Task: estimate the r²SCAN result for an In-for-Cd substitution (In_Cd) (site 3 of 6) in trigonal Cd6S2Se3Te (P3m1) (1 out of 24).
Answer: calculated highest occupied to lowest unoccupied eigenvalue gap 0.000 eV

Task: estimate the r²SCAN result for a neutral W vacancy (6-fold site) in YAgW2O8 (C2/m) (24-atom cell).
Answer: calculated highest occupied to lowest unoccupied eigenvalue gap 0.525 eV

Task: estimate the HISS result for a neutral Y-on-W antisite (Y_W) in monoclinic CoNaO6WY (P21) (40 atoms/cell).
Answer: calculated highest occupied to lowest unoccupied eigenvalue gap 3.441 eV, total spin magnetic moment of the cell 15 μ_B and largest atomic spin magnetic moment 3.153 μ_B

Task: estimate the optB88-vdW result for Pb substituting for In (next to 4 As) in In6As5Sb (C2) (1 in 24).
Answer: calculated highest occupied to lowest unoccupied eigenvalue gap 0.000 eV

Task: estimate the HSE06 result for a neutral missing O atom (v_O) (site 5 of 5) in triclinic K2N2O5 (P1) (54 atoms/cell).
Answer: calculated highest occupied to lowest unoccupied eigenvalue gap 2.321 eV, total spin magnetic moment of the cell 2 μ_B and largest atomic spin magnetic moment 0.909 μ_B

Task: estimate the PBE0-1/3 result for a neutral missing H atom (v_H) (site 2 of 4) in triclinic FH4MnO5P (P-1) (24 atoms/cell).
Answer: calculated highest occupied to lowest unoccupied eigenvalue gap 4.220 eV, total spin magnetic moment of the cell 9 μ_B and largest atomic spin magnetic moment 4.646 μ_B

Task: estimate the HSE06 result for Ag3AsS4 (Pmn21).
Answer: calculated highest occupied to lowest unoccupied eigenvalue gap 1.603 eV

Task: estimate the DD-r2SCANH result for a Cd-for-P substitution (Cd_P) in orthorhombic Mg2N3P (Cmc21) (12.5% Cd-doped) (remark: doubtful: the k-mesh, or the interpolation on it, may be too coarse).
Answer: calculated highest occupied to lowest unoccupied eigenvalue gap 0.963 eV

Q: What does r²SCAN give for a Ni-for-Si substitution (Ni_Si) (site 2 of 2) in orthorhombic iron disilicide (1 out of 16) (remark: doubtful: the moment doesn't fit the electron count, so bands are partly filled on this k-mesh)?
A: The calculated highest occupied to lowest unoccupied eigenvalue gap is 0.000 eV.

Q: What does LDA give for a neutral missing P atom (v_P) (site 6 of 6) in monoclinic AsGa2In2P3 (Pm) (32 atoms/cell)?
A: The calculated highest occupied to lowest unoccupied eigenvalue gap is 0.000 eV.

Q: What does HSE12s give for a Mg-for-Na substitution (Mg_Na) in juangodoyite C2CuNa2O6 (1 out of 8)?
A: The calculated highest occupied to lowest unoccupied eigenvalue gap is 1.006 eV, the total spin magnetic moment of the cell is 3 μ_B and the largest atomic spin magnetic moment is 0.820 μ_B.

Task: estimate the PBEsol result for orthorhombic Bi2HfMgNi2 (Fdd2).
Answer: calculated highest occupied to lowest unoccupied eigenvalue gap 0.025 eV